Calculated properties

Q: What does SCAN give for yttrium orthoaluminate (R32) (-3% uniaxial strain along [0001], other dimensions held)?
A: The energy relative to the unstrained cell is 7.940 meV/atom and the uniaxial stress, positive in tension is -7.527 GPa.

Task: estimate the PBE+D3 result for wurtzite GaSb (P63mc) (+2.4% uniaxial strain along [11-20], other dimensions held).
Answer: lowest optical phonon at the zone centre (negative if imaginary) 78.24 cm⁻¹